DFT results

RPBE predicts that Mn substituting for Al at the coincidence interface of Al3Sc(111) with Si-terminated 3C-SiC(111) (one solute atom per 1.16 nm², matched at 4:13 surface cells, rotated by 13.9°, SiC strained by 4.1% and 4.1%) (remark: the same calculation in r2SCAN missed its lab check; an idealized interface, with no sites tried inside the SiC; the conductor would break within itself first) has a Rice-Wang embrittlement energy per solute atom, signed negative for embrittlers and positive for cohesion enhancers, solute ending up on the Al3Sc fracture surface of 0.58 eV. PBEsol predicts that hafnium solute at the Σ5 (210)[001] coincidence-site-lattice symmetric tilt boundary in bcc molybdenum (area per solute atom of 0.89 nm²) (remark: only its sign in r2SCAN was checked against measurements) has a change in ideal work of separation per segregant atom, Rice-Wang thermodynamic model, segregant at its most favourable site on either fracture surface (negative if embrittling) of -0.39 eV. r2SCAN predicts that Sn at the Σ7 (321)[-111] symmetric tilt grain boundary in fcc Ir (one solute atom per 0.83 nm²) (remark: only its sign was checked against measurements) has a change in Griffith work of interfacial separation per solute atom (Rice-Wang, negative if embrittling), solute kept at the site where cleavage finds it of -1.68 eV and a segregation-induced change in ideal work of fracture per unit area, solute staying at its as-cleaved site of -0.32 J/m^2. PBEsol predicts that interstitial O at the coincidence heterointerface joining Al-terminated θ-phase CuAl2(001) to N-terminated WC-structured TaN(0001) (solute coverage 1 atom per 1.08 nm², 3:15 coincidence cell, 15° rotation, TaN strained 0.1% and -3.7%) (remark: the same calculation in r2SCAN missed its lab check; an idealized interface, with no sites tried inside the TaN; the fracture surfaces are metastable; the conductor would break within itself first) has a Rice-Wang embrittlement energy per solute atom, signed negative for embrittlers and positive for cohesion enhancers, solute ending up on the TaN fracture surface of 1.43 eV.